DFT results

DFT (r2SCAN) run on MnGe2O6(110) surface (P4_2/mnm) finished: VBM depth below vacuum (semi-local functional) = 8.08 eV, electron affinity E_ea calculated with a semilocal XC functional = 6.35 eV
r²SCAN+rVV10 run on K4Bi2Si2O13C2(0001) surface (R-3m), against: Si (remark: the crystal distorts in a learned potential) finished: VBM depth below vacuum (semi-local functional) = 4.78 eV, electron affinity E_ea calculated with a semilocal XC functional = 0.84 eV
DFT (r2SCAN) run on NaCsTe(001) surface (P4/nmm) finished: VBM depth below vacuum (semi-local functional) = 2.99 eV, electron affinity E_ea calculated with a semilocal XC functional = 0.27 eV
r²SCAN+rVV10 run on CaCs2SiTe4(110) surface (I-42m) (remark: about 2.1 eV more on a face of like energy) finished: VBM depth below vacuum (semi-local functional) = 3.45 eV, electron affinity E_ea calculated with a semilocal XC functional = 1.47 eV
r²SCAN+rVV10 run on NpB6O12(11-20) surface (R-3) finished: VBM depth below vacuum (semi-local functional) = 8.50 eV, electron affinity E_ea calculated with a semilocal XC functional = 6.35 eV
DFT (r2SCAN) run on wurtzite BeTe (P63mc), (10-10) surface, against: CdTe finished: VBM depth below vacuum (semi-local functional) = 5.33 eV, electron affinity E_ea calculated with a semilocal XC functional = 2.77 eV
r²SCAN+rVV10 run on SnCaRb2O4(001) surface (Pbcm) finished: VBM depth below vacuum (semi-local functional) = 1.47 eV, electron affinity E_ea calculated with a semilocal XC functional = -1.86 eV
r²SCAN+rVV10 run on TiCuRbO3(010) surface (Cmcm) finished: VBM depth below vacuum (semi-local functional) = 2.44 eV, electron affinity E_ea calculated with a semilocal XC functional = 0.93 eV
r²SCAN+rVV10 run on Sr4Hf3Si(BO3)8 (R-3), (10-11) surface finished: VBM depth below vacuum (semi-local functional) = 7.24 eV, electron affinity E_ea calculated with a semilocal XC functional = 1.62 eV
r²SCAN+rVV10 run on AlLiTe2(101) surface (I-42d), against: water (remark: from the mean of two faces 0.9 eV apart; about 0.3 eV more on a face of like energy) finished: VBM depth below vacuum (semi-local functional) = 5.61 eV, electron affinity E_ea calculated with a semilocal XC functional = 2.94 eV
r²SCAN+rVV10 run on SnSiS3(001) surface (P1) finished: VBM depth below vacuum (semi-local functional) = 5.35 eV, electron affinity E_ea calculated with a semilocal XC functional = 3.30 eV
r²SCAN+rVV10 run on LaBi3O9 (P-31m), (0001) surface finished: VBM depth below vacuum (semi-local functional) = 9.17 eV, electron affinity E_ea calculated with a semilocal XC functional = 8.29 eV
r²SCAN+rVV10 run on GeO2(210) surface (Pbca) finished: VBM depth below vacuum (semi-local functional) = 8.33 eV, electron affinity E_ea calculated with a semilocal XC functional = 5.33 eV
DFT (r2SCAN) run on La2TlSbO6(011) surface (P2_1/c) finished: VBM depth below vacuum (semi-local functional) = 4.81 eV, electron affinity E_ea calculated with a semilocal XC functional = 1.45 eV
r²SCAN+rVV10 run on MgBiCsTeO6(0001) surface (P312), atoms: as cut finished: VBM depth below vacuum (semi-local functional) = 2.57 eV, electron affinity E_ea calculated with a semilocal XC functional = -0.71 eV
r²SCAN+rVV10 run on InHF2(100) surface (Pnma) finished: VBM depth below vacuum (semi-local functional) = 7.44 eV, electron affinity E_ea calculated with a semilocal XC functional = 5.06 eV